| crystal | case | functional | remark | quadrupole coupling C_Q of ¹⁷O [MHz] | field-gradient asymmetry η |
|---|---|---|---|---|---|
| InGaZnO₄ (amorphous, low density, 5.53 g/cm³) | O atom (bonded to 2 In and 2 Zn at 1.96 to 2.30 Å), pristine, quenched model 7 | r2SCAN | such values missed their lab check; a learned potential made the glass | -2.17 | 0.84 |